First-principles data

- Ta8Sn (space group I4/mmm): DFT-r2SCAN N(E$_F$) including spin-orbit coupling 1.03 per eV per atom
- In8Ga3Sn4 (space group P-4m2): DFT-r2SCAN N(E$_F$) including spin-orbit coupling 0.42 per eV per atom
- MnAu3Te4 (space group P-43m): r²SCAN+rVV10 N(E$_F$) including spin-orbit coupling 0.48 per eV per atom
- Ti2IrPt (space group P4/mmm): DFT-r2SCAN N(E$_F$) including spin-orbit coupling 0.71 per eV per atom, cohesive energy per atom with spin-orbit coupling (SOC) 6.15 eV/atom
- Ba3SnRuO7 (space group #107): DFT-r2SCAN N(E$_F$) including spin-orbit coupling 0.19 per eV per atom
- CaIrZnSn (space group C2/m): DFT-r2SCAN N(E$_F$) including spin-orbit coupling 0.47 per eV per atom
- HfTaMn$_4$ (space group P$\bar{3}$m1, trigonal): DFT-r2SCAN N(E$_F$) including spin-orbit coupling 0.64 per eV per atom, cohesive energy per atom with spin-orbit coupling (SOC) 4.55 eV/atom
- NbRuPtGa (space group I$\bar{4}$m2, tetragonal): DFT-r2SCAN N(E$_F$) including spin-orbit coupling 0.17 per eV per atom
- IrPt$_2$B$_2$ (space group C2/m, monoclinic): DFT-r2SCAN N(E$_F$) including spin-orbit coupling 0.29 per eV per atom, cohesive energy per atom with spin-orbit coupling (SOC) 5.98 eV/atom
- Ca$_6$Ag$_5$Au (space group Cmmm, orthorhombic): DFT-r2SCAN N(E$_F$) including spin-orbit coupling 0.77 per eV per atom
- Hf$_6$FeCo (space group Amm2, orthorhombic): DFT-r2SCAN N(E$_F$) including spin-orbit coupling 0.76 per eV per atom, cohesive energy per atom with spin-orbit coupling (SOC) 5.76 eV/atom
- Pt12Ga3Sb (space group P4/mmm): DFT-r2SCAN N(E$_F$) including spin-orbit coupling 0.37 per eV per atom
- Mn$_4$Pd$_5$Au (space group C2/m, monoclinic): DFT-r2SCAN N(E$_F$) including spin-orbit coupling 0.18 per eV per atom
- Y$_2$Pt$_9$Sn (space group P4/mmm, tetragonal): DFT-r2SCAN N(E$_F$) including spin-orbit coupling 0.59 per eV per atom
- Zr6GeTe2 (space group P-62m): DFT-r2SCAN N(E$_F$) including spin-orbit coupling 0.72 per eV per atom
- Y$_2$ScRhGa$_3$Sn$_2$ (space group Amm2, orthorhombic): DFT-r2SCAN N(E$_F$) including spin-orbit coupling 0.38 per eV per atom
- Co$_2$Ni$_5$Pt (space group Pbam, orthorhombic): DFT-r2SCAN N(E$_F$) including spin-orbit coupling 0.99 per eV per atom, cohesive energy per atom with spin-orbit coupling (SOC) 4.68 eV/atom
- La$_2$Mg$_4$IrPd (space group Amm2, orthorhombic): DFT-r2SCAN N(E$_F$) including spin-orbit coupling 0.58 per eV per atom
- Ca$_2$AuSn (space group Amm2, orthorhombic): DFT-r2SCAN N(E$_F$) including spin-orbit coupling 0.36 per eV per atom
- BaAgGaSn$_2$ (space group I$\bar{4}$m2, tetragonal): DFT-r2SCAN N(E$_F$) including spin-orbit coupling 0.25 per eV per atom
- Mg15Sb (space group P-6m2): DFT-r2SCAN N(E$_F$) including spin-orbit coupling 0.35 per eV per atom
- TiSnS4 (space group P2/m): r²SCAN+rVV10 N(E$_F$) including spin-orbit coupling 0.06 per eV per atom
- Ta$_2$Nb$_3$Mo$_4$ (space group P$\bar{3}$m1, trigonal): DFT-r2SCAN N(E$_F$) including spin-orbit coupling 0.62 per eV per atom
- Pd6Bi2P (space group Fm-3m): DFT-r2SCAN N(E$_F$) including spin-orbit coupling 0.30 per eV per atom
- Hf8Fe2Pt (space group C2/m): DFT-r2SCAN N(E$_F$) including spin-orbit coupling 0.75 per eV per atom, cohesive energy per atom with spin-orbit coupling (SOC) 5.85 eV/atom
- LaYPt$_{10}$ (space group Pmmm, orthorhombic): DFT-r2SCAN N(E$_F$) including spin-orbit coupling 0.65 per eV per atom, cohesive energy per atom with spin-orbit coupling (SOC) 5.71 eV/atom
- Hf3Mo3As2P (space group P-62m): DFT-r2SCAN N(E$_F$) including spin-orbit coupling 0.34 per eV per atom
- Y$_3$Ni$_2$Sn$_2$ (space group Immm, orthorhombic): DFT-r2SCAN N(E$_F$) including spin-orbit coupling 0.46 per eV per atom
- Y$_2$AuIn$_8$ (space group P4/mmm, tetragonal): DFT-r2SCAN N(E$_F$) including spin-orbit coupling 0.37 per eV per atom
- Ba$_2$CuAu$_6$Sn (space group C2/m, monoclinic): DFT-r2SCAN N(E$_F$) including spin-orbit coupling 0.35 per eV per atom
- SrAu10Bi (space group Pmmm): DFT-r2SCAN N(E$_F$) including spin-orbit coupling 0.42 per eV per atom
- ThSc$_2$ (space group R$\bar{3}$m, rhombohedral): DFT-r2SCAN N(E$_F$) including spin-orbit coupling 1.39 per eV per atom